First-principles data

With r²SCAN, we obtain for Zn on Cu's site next to interstitial H in Cu2O [Pn-3m] (charge 0, C1 but nearly Cs symmetry, local vibrational mode: the 2nd highest of 3) (remark: the structure may be metastable in r2SCAN) a fraction of the mode's kinetic energy localized on the defect's H atom of 0.79, a squared amplitude of the normalized mass-weighted eigenvector on a nearby O atom (larger value of 2 such atoms) of 0.09, a fraction of the mode's kinetic energy on a nearby O atom (smaller contribution of 2 such atoms) of 0.07 and a tilt of the defect H atom's oscillation direction away from ⟨111⟩ of 12 deg.